Computed values

The F_{O}–Mg_{Al} center in θ-alumina in C2/m (ground-state structure at each charge state q) was studied in hybrid DFT (HSE06) (remark: not checked against measurements), where its change in formation energy at a hydrostatic volume change of -1.5% (charge -2, Fermi level at the valence band top) equals 192 meV, its change in formation energy at a hydrostatic volume change of +1.5% (charge -2, Fermi level at the valence band top) equals -195 meV, its change in formation energy at -2% biaxial strain in the (001) plane (charge -2, Fermi level at the valence band top) equals 260 meV, its change in formation energy at -1% strain under uniaxial stress along [100] (charge -2, Fermi level at the valence band top) equals 23 meV and its change in formation energy at +1% strain under uniaxial stress along [100] (charge -2, Fermi level at the valence band top) equals -22 meV.
Within PBEsol ΔSCF on r2SCAN+rVV10 geometries, a surface Mo atom (bonded to 10 Mo, and to C of the adsorbate; 0.1 Å above the adsorbate-free surface's top heavy atom) beside intact adsorbed CF2 on uncovered (110) face of molybdenum (θ = 0.89 nm⁻²) (remark: its lab check passed, but had no case like this; at best metastable, as a reacted form is lower) is found to have a core-level Mo 3d5/2 binding energy (from the Fermi level, calibrated to one measured line) of 227.65 eV and a core-level Mo 3d5/2 binding-energy shift (relative to the substrate's own line) of -0.25 eV.
Within r2SCAN ΔSCF, the Si_{B}–V_{N} center in h-boron nitride in P63/mmc (at the measured lattice, charge -2, atom: B with 2 N at 1.43 to 1.48 Å and 1 Si at 1.94 Å, 1.9 Å from the defect) (remark: such values missed their lab check, which had only other elements) is found to have a core-level B 1s binding-energy shift (relative to the perfect crystal) of -4.14 eV, an initial-state part of the B 1s shift (relative to the perfect crystal) of -3.27 eV and a final-state (screening) part of the B 1s shift (relative to the perfect crystal) of -0.87 eV.
water-induced Mo–O bond scission in aqueous MoO2(OH)-OMoO2OH (a molecular model of MoO3) (pure-water hydrolysis, 3 explicit water molecules added) was studied in ωB97M-V/C-PCM//B3LYP-D4 (remark: this method missed its lab check; the metal has fewer neighbors than in many solids, so may react far more easily than its film; the metal may hold too few waters; ωB97M-V's barriers on metals are below measured ones; forms with a further bridge, which can be much lower, were left out), where its Gibbs energy barrier at 25 °C (largest rise from the reactants or any minimum reached first) equals 43.3 kJ/mol and its log10 of the Eyring rate per bond in s⁻¹ (25 °C, in pure water) equals 5.2.
A Mo atom (bonded to 2 O and 2 Cl, and to 2 C of the surface) of intact adsorbed MoO2Cl2 on bare diamond(100), with symmetric dimers (2×1) (coverage 0.99 per nm²) was studied in HSE06 ΔSCF on r2SCAN+rVV10 geometries (remark: not checked against measurements; partly dissociated, with a bond stretched by over 18%; less sure, as electrons probably drifted into a level that the hole pulls down; less sure for a transition metal in a compound), where its core-level Mo 3d5/2 binding-energy shift (relative to Mo bonded to 2 O and 2 Cl in gaseous MoO2Cl2) equals -3.33 eV.
Within HSE06-D3(BJ) on r2SCAN+rVV10 geometries, PtSSe on HfS2 with the Se plane at the interface (Se-Pt-S upward), sliding from AbC AbC to AbC BcA stacking (stacking listed bottom to top, anions in uppercase, layers strained to a common in-plane lattice constant) (remark: not checked against measurements) is found to have a change in the electrostatic potential step (vacuum above minus below) of 48.4 mV and a switchable 2D polarization (half the magnitude of the change in the vertical dipole per area) of 0.214 pC/m.
An O atom (bonded to 2 Ga and 1 Zn; 2.57 Å from the defect) at an O vacancy holding one H (charge +1; as H on metal; the missing O was bonded to 1 Ga and 3 Zn; nearest metals Zn at 1.9 Å, Zn at 1.9 Å, Ga at 2.0 Å, Zn at 2.4 Å and Zn at 3.7 Å) in amorphous gallium-zinc oxide (1:1 Ga:Zn) was studied in HSE06 on r2SCAN geometries (remark: such values missed their lab check; a learned potential made the glass), where its quadrupole coupling C_Q of ¹⁷O equals 5.11 MHz.
Within one-shot HSE06 on r2SCAN+rVV10 orbitals and geometries, a slab model of the orthorhombic Pca21 HfO2 (010) surface (free-standing, 2 cation layers) (c as the polar axis, 2 O removed from each side per 26 Å² cell, 2 F added for every O removed) (remark: not checked against measurements; the bare film is only metastable; it may have no barrier to the lower form; only metastable) is found to have an energy change from the bare film (per O replaced by 2 F, taking up HF and giving off H2O, negative if favorable) of -2.177 eV and a change in ionisation energy from the bare film (from the bulk band edge, mean of both faces) of 2.51 eV.
The point defect Pd_{Ti} in rutile (titanium dioxide) (charge +2, spin 1, about Cs symmetry, nucleus: O with 3 Ti at 1.91 to 2.04 Å, 2.76 Å from the atom with the most spin, mean of 4 alike) was studied in hybrid DFT (HSE06) (remark: a lower, rearranged state exists), where its net p spin on the atom (in its PAW sphere) equals 0.018 electrons.
Within HSE06 ΔSCF on r2SCAN+rVV10 geometries, a Cl atom (in Cl2P; bonded to P; one of 2 alike) of reacted PCl3 (split into Cl2P (on Ge) and Cl (on Ge)) on bare Ge(100), with buckled dimers (p(2×2)) (coverage 0.78 per nm²) (remark: not checked against measurements; other products may be lower; less sure, as electrons probably drifted into a level that the hole pulls down) is found to have a core-level Cl 2p3/2 binding-energy shift (relative to Cl bonded to P in gaseous PCl3) of -2.23 eV.
Mg_6 on H-terminated Si(100)-(2×1), one H per dimer atom (minimum-energy configuration found, non-reacted with the surface) was studied in DFT (PBEsol) (remark: the same calculation in r2SCAN+rVV10 missed its lab check; includes a change of depth between the clusters; a larger cell may hold a lower, longer shape; rests on an intact structure that is metastable against reacting with the surface), where its energy to split into adsorbed clusters of 4 and 2 atoms equals -0.11 eV and its energy to split into adsorbed clusters of 3 and 3 atoms equals 0.07 eV.
The point defect Rh_{Zr} in monoclinic zirconia (charge -2, spin 1/2, about C1 symmetry, nucleus: O with 2 Zr at 2.00 to 2.11 Å and 1 Rh at 2.15 Å, 2.15 Å from the atom with the most spin) was studied in hybrid DFT (HSE06) (remark: this charge is never the stable one), where its isotropic ¹⁷O hyperfine coupling a equals -24.8 MHz, its axial ¹⁷O hyperfine coupling b (A∥ = a + 2b) equals -2.59 MHz, its quadrupole coupling eQVzz/h of ¹⁷O equals -2.95 MHz, its field-gradient asymmetry η equals 0.24, its net spin on the atom (in its Voronoi cell) equals 0.017 electrons and its net s spin on the atom (in its PAW sphere) equals 0.003 electrons.
one Pb atom on free-standing monolayer 1H-WS2 with O in place of one S of the upper face (where it lands from above) was studied in r2SCAN+rVV10, where its Bader charge of Pb equals 0.41 e, its Hirshfeld moment of Pb equals 1.28 μB, its net spin moment equals 2 μB and its shortest Pb-O distance equals 2.43 Å.
Within DFT (r2SCAN), O bound to the N vacancy in tantalum nitride Ta4N5 in I4/m (lowest-energy N site, O coordinated by 5 Ta and 1 N) is found to have a vibrational energy ħω of O in the fixed host (lowest of three modes) of 45 meV, a vibrational energy ħω of O in the fixed host (middle of three modes) of 50 meV and a vibrational energy ħω of O in the fixed host (highest of three modes) of 50 meV.
Within DFT (r2SCAN), an O atom (bonded to 3 In and 1 Ga; 3.61 Å from the defect) at an O vacancy with one H 2.3 Å away (charge -1; as H on metal; the missing O was bonded to 3 In and 1 Ga; the metals nearest to the vacant site are In at 1.9 Å, In at 1.9 Å, Ga at 2.1 Å, In at 2.6 Å and Ga at 3.6 Å) in InGaZnO4 (amorphous) (remark: not checked against measurements; a learned potential made the glass; it may ionize in a larger cell; metals trap two of the electrons, and in HSE06 such forms are almost never as stable as charge +1; without the cell's charged background, about 0.2 eV higher per unit of positive charge; with the core hole its sign may differ) is found to have an initial-state O 1s binding-energy shift (relative to its element's mean in the defect-free film) of 0.23 eV and an initial-state O 1s binding-energy shift (relative to the same atom without the defect) of -0.14 eV.
An O atom (bonded to 3 In and 1 Zn at 1.98 to 2.32 Å) in amorphous indium-zinc oxide (5:1 In:Zn) (defect-free, melt-quenched sample 5) was studied in DFT (r2SCAN) (remark: such values missed their lab check; a learned potential made the glass), where its quadrupole coupling C_Q of ¹⁷O equals 1.86 MHz and its field-gradient asymmetry η equals 0.32.